compound	space group	case	theory	density of states within about 0.4 eV of the Fermi energy [states/eV per atom]
Sc4CuTe	P21/m	-	r2SCAN+SOC	0.953
Rh<sub>4</sub>TiMg<sub>3</sub>	P4/mmm, #123	palladium substitutional on rhodium, substitution level 1/16	DFT-LDA	0.387